Calculated properties

According to optB86b-vdW on r2SCAN geometries, a Rh_Si center in NbSi₂ in P6₂22 (chemical potentials bounded by the elemental phases or spontaneous vacancy formation, competing compounds not considered) (remark: not checked against measurements) has a dissolution energy of Rh from bulk Rh (Nb-rich) of 0.29 eV and a dissolution energy of Rh from bulk Rh (Si-rich) of 1.09 eV.